TiInF4(110) (P-43m), 7.2 Å film
functional: SevenNet-0 (machine-learned potential)
surface energy γ: 0.1 J/m²

potassium sulphide (K2S) (Fm-3m), (111)-oriented surface, 4.3 Å film
functional: LAK
ionization potential (IP): 3.3 eV

lead sesquioxide (Pb2O3) (Cmcm), (010)-oriented surface, 16.6 Å film
functional: vdW-DF2
CBM depth below vacuum: 4.3 eV

TiW (Cmmm), (010) surface, 11.4 Å film
functional: DFT-PBEsol
remark: doubtful: it includes the strain energy of another functional's geometry
surface energy γ: 2.8 J/m²

MgCu2ZnO4 (Pmmm)
functional: DFT-PBEsol
average nearest-neighbor distance around Cu (CN = 6): 2.103 angstrom

Ge3Si5 (R3m), P substituting for Si (site 1 of 5), 1 in 20
functional: rev-vdW-DF2
calculated E_LUMO − E_HOMO: 0.000 eV

BeLiP(100) (P4/nmm), 7.2 Å film
functional: DFT-PBE
surface energy γ: 0.7 J/m²

manganese bismuth (MnBi) (P6_3/mmc), (10-10)-oriented surface, 7.5 Å film
functional: WC
magnetic moment per atom: 1.8 μ_B/atom

Ni3Sn (P63/mmc)
functional: DFT-PBEsol
remark: doubtful
DOS within ~0.2 eV of EF: 0.645 states/eV per atom

Al3Ni2, (0001) film, about 10 Å thick, with In for the outermost Al
functional: DFT-PBEsol
mean nearest-neighbour distance: 2.454 angstrom
thickness d from the bottommost to the topmost atom: 8.723 angstrom
minimum distance d_min from a substitution site to any atom in the rest of the slab: 2.613 angstrom

β-tin silicon (I4_1/amd), In_Si center, 3.12% In
functional: GFN1-xTB (tight binding)
DOS within ~0.4 eV of EF: 0.461 states/eV per atom

FeSi-type ruthenium monosilicide, Ge_Si center, 1 in 16
functional: DFT-r2SCAN
remark: doubtful: it includes the strain energy of another functional's geometry
substitutional energy: 0.8 eV

Ti3WCu4 (I4mm)
functional: PET-MAD-S 1.6 (machine-learned potential)
heat of formation: 0.0 eV/atom

yttrium tantalate (YTaO4) (I-4m2), (100)-oriented surface, 4.0 Å film
functional: DFT-PBE
ionization potential (IP): 7.0 eV

niobium(V) oxide (Nb2O5) (Pbam), F_O center (site 2 of 3), 1 in 20
functional: DFT-PBE
cell parameter a: 5.680 angstrom
lattice constant b: 12.27 angstrom
c: 3.570 angstrom
average nearest-neighbor distance at the doped site: 1.923 angstrom
relative change in mean atomic volume: -0.524 %

Bi3Sr4 (I-43d), Sr_Bi[0] center, 28-atom cell
functional: DFT (LDA)
DOS within ~0.4 eV of EF: 0.154 states/eV per atom

In2ScYN4 (R-3m)
functional: DFT-PBEsol
calculated minimum vertical band gap: 1.919 eV

Al5InN6 (P3m1), C_N center (site 4 of 6), 16.7% C
functional: PW91
remark: doubtful
net spin magnetization integrated over the cell: 0.210 μ_B
maximum atom-resolved spin moment: 0.068 μ_B

monoclinic HfO2 (P21/c), (001) surface, 5.2 Å film
functional: DFT-PBE
remark: doubtful: the cells may differ in a second way, such as a distortion that only some of them made, so their differences needn't come from the stated change
ionization potential (IP): 6.9 eV

zinc selenide (ZnSe), (10-10)-oriented slab, about 14 Å thick, with S for the outermost Se
functional: DFT-PBE
calculated bandgap energy: 1.8 eV

Mo2S3Se (Cm), 2D form, 1 layer
functional: rev-vdW-DF2
harmonic average of the effective mass of holes over crystal directions: 0.621 m_e

Zn2CdS2Se(100) (I-4m2), 4.0 Å film
functional: DFT-PBEsol
calculated minimum vertical band gap: 2.222 eV

GaInS3(10-10) (R32), 7.3 Å film
functional: HSE06@PBE
ionization potential (IP): 7.1 eV

GaIn2Al2P5 (Pm)
functional: DFT-PBE
average nearest-neighbor distance around In (CN = 4): 2.548 angstrom
average nearest-neighbor distance around Al (CN = 4): 2.396 angstrom

3R-molybdenum diselenide (R3m)
functional: DFT (LDA)
volume: 20 Å³/atom

tetragonal tungsten disilicide, Ni_Si center, under -3.6% of biaxial strain in the (001) plane, 25% Ni
functional: DFT (LDA)
DOS within ~0.4 eV of EF: 0.789 states/eV per atom

NbTa3Se8 (P-6m2)
functional: DFT (LDA)
DOS within ~0.4 eV of EF: 0.551 states/eV per atom

GaInSeTe (R3m), Pb_Ga center, 25% Pb
functional: r²SCAN+D3(BJ)
cell parameter a: 4.128 angstrom
⟨dNN⟩ (dopant site, 4-fold coordination): 2.878 angstrom
relative change in mean atomic volume: 5.072 %

AlInPSb(11-20) (P3m1), 6.4 Å film
functional: DFT-PBE
CBM depth below vacuum: 4.6 eV

germanium disulfide (GeS2) (P3_221), (10-10)-oriented surface, 11.5 Å film
functional: DFT-HSE06
ionization potential (IP): 6.9 eV

matlockite-type SrFI, 2D form, 2 layers
functional: r²SCAN+D4+SOC
CBM depth below vacuum: 2.0 eV

Ga2TeSe (P3m1), neutral Ga interstitial, 48-atom cell
functional: optB88-vdW
calculated E_LUMO − E_HOMO: 0.000 eV